DFT results

r2SCAN predicts that Ge1 Hg1 Rb2 Se4 [I-4] has a mean electronic relative permittivity of 5.521 and a long-wavelength refractive index (mean over directions) of 2.350.
HSE06+D3(BJ) gives Ga2 S1 Se1 [R3m] (+0.5% uniaxial deformation along [1-100]) a calculated smallest direct gap of 2.018 eV, an energy relative to the unstrained cell of 0.183 meV/atom and a uniaxial stress, positive in tension of 0.527 GPa.
SevenNet-0 (machine-learned potential) gives Ag1 Lu2 Zr2 [I4/mmm] (remark: doubtful: it relaxed to a cell whose proportions differ from the given one's by over 8%) a formation energy of -0.1 eV per atom.
HSE06 predicts that Ga3 Os1 [P42/mnm] (at 6 GPa) has a calculated smallest direct gap of 1.496 eV.